DFT (r2SCAN) gives Sc6AuBi2 in P-62m a Bader partial charge averaged over Sc sites of 1.30 e, a Bader partial charge averaged over Au sites of -3.40 e and a Bader partial charge averaged over Bi sites of -2.21 e. r²SCAN+rVV10 predicts that MgIn2S4 in I-42m has a shortest Mg–S distance of 2.44 Å and a shortest In–S distance of 2.47 Å. DFT (r2SCAN) predicts that Fe4Rh in I4/mmm has a number of 3d electrons per iron atom in filled states of 6.7, an occupied Fe 3d band center relative to the Fermi level of -2.69 eV, a number of 4d electrons per rhodium atom in filled states of 8.4 and an occupied Rh 4d band center relative to the Fermi level of -2.98 eV. r²SCAN+rVV10 predicts that La8Sb3PTe4 in R-3m has a DOS at EF with SOC of 0.44 per eV per atom. DFT (r2SCAN) predicts that BaPd3S4 in Pm-3n has a modulus of rigidity of 44.0 GPa, an elastic modulus (E) of 114 GPa, a lateral contraction ratio ν of 0.29, a D_calc of 6.02 g/cm3, a B of 91.6 GPa and a universal anisotropy of 0.15. r²SCAN+rVV10 predicts that C32H28Co3N6O10 in P-1 has an onset of opposite-spin states below the top of the valence band of 0.24 eV and an absolute difference between majority- and minority-spin CBM energies of 0.10 eV. hybrid DFT (HSE06) predicts that Ac2Mn2O3Se2 in I4/mmm has a calculated direct band gap of 3.16 eV and a calculated Eg (with SOC) of 2.68 eV. DFT (r2SCAN) predicts that Ni2Cu5Zn5 in C2/m has a plasma energy of 6.62 eV, a root-mean-square Fermi velocity of 7.23 ×10⁵ m/s, a product of resistivity and mean free path of 8.90 ×10⁻¹⁶ Ω m², a minimum plasma frequency of 6.26 eV, a largest principal value of ωp of 7.18 eV and a ρ × λ (best axis) of 8.17 ×10⁻¹⁶ Ω m². DFT (r2SCAN) gives NaGaGeO4 in I-4 a mh* (ab plane) of 3.7 mₑ and a c-axis hole mass mh,c of 3.3 mₑ. r²SCAN+rVV10 gives Cs3RbK2Cl6 in C2/m a shortest K–Cl distance of 3.17 Å, a shortest Rb–Cl distance of 3.25 Å and a shortest Cs–Cl distance of 3.39 Å. r²SCAN+rVV10 predicts that InSn2I5 in I4/mcm has a principal EFG component Vzz at the In site of 0.78 ×10²¹ V/m², an asymmetry parameter of the electric field gradient at In of 0.00, an abs(CQ) for In of 14.5 MHz, a maximum indium nuclear quadrupole resonance (NQR) frequency of 2.42 MHz, a principal EFG component Vzz at the Sn site of 9.41 ×10²¹ V/m² and an asymmetry parameter of the electric field gradient at Sn of 0.59. DFT (r2SCAN) gives CsGaHP3O10 in C2 an abs(CQ) for Ga of 10.6 MHz, a maximum gallium nuclear quadrupole resonance (NQR) frequency of 5.29 MHz, a principal EFG component Vzz at the H site of 0.55 ×10²¹ V/m², an asymmetry parameter of the electric field gradient at H of 0.14, an abs(CQ) for H of 0.038 MHz and a maximum hydrogen nuclear quadrupole resonance (NQR) frequency of 0.030 MHz. DFT (r2SCAN) predicts that BaAuGa2Ge in I-4m2 has a plasma energy of 3.59 eV, a root-mean-square Fermi velocity of 5.72 ×10⁵ m/s, a product of resistivity and mean free path of 22.8 ×10⁻¹⁶ Ω m², a minimum plasma frequency of 2.50 eV, a largest principal value of ωp of 4.03 eV and a ρ × λ (best axis) of 19.0 ×10⁻¹⁶ Ω m². DFT (r2SCAN) predicts that Ba2MgAu4Ge3 in P-4m2 has a compression modulus of 68 GPa. DFT (r2SCAN) gives SrPd2SnSb in P4/nmm a DOS at EF with SOC of 0.46 per eV per atom. DFT (r2SCAN) gives Pr3Co3Ga in Cmcm (remark: 4f moments left out) a logarithmic volume derivative of the magnetic moment of 1.42 and a B of 65.9 GPa.